Simulation summary

AlIn3Sb4 (space group Pm-3m)
functional: PBE
remark: doubtful: it includes the strain energy of another functional's geometry
excess enthalpy over a mechanical mixture of Fm-3m InSb and Fm-3m AlSb: 26.48 meV/atom